{"formula": "Pt3Sb", "sg": "Pm-3m, #221", "xc": "r2SCAN meta-GGA", "E_f [eV per atom]": -0.09}
{"formula": "NiCoMn2Se4", "sg": "P1, #1", "xc": "r2SCAN meta-GGA", "E_f [eV per atom]": -0.59}
{"formula": "Zr4NiCu", "sg": "I422, #97", "xc": "r2SCAN meta-GGA", "E_f [eV per atom]": -0.20}
{"formula": "Hf3NiPd2Al3", "sg": "P-62m, #189", "xc": "r2SCAN meta-GGA", "E_f [eV per atom]": -0.73}